According to PBEsol, a (100)-oriented surface of NiPtSi2 (Pmn2_1) (thickness t = 10.5 Å) has a surface formation energy of 1.87 J m-2.
According to SevenNet-0 (machine-learned potential), AlGaO3 (R3) has a bulk modulus of 179 GPa.
According to HSE06@PBE, a (100)-oriented surface of Al2InPAs2 (I-4m2) (thickness t = 6.1 Å) has a theoretical minimum direct band gap of 1.260 eV.
At the SevenNet-l3i5 (machine-learned potential) level, a (10-11)-oriented surface of GeSb2Se2Te2 (R-3m) (thickness t = 3.5 Å) shows a surface formation energy of 0.23 J m-2.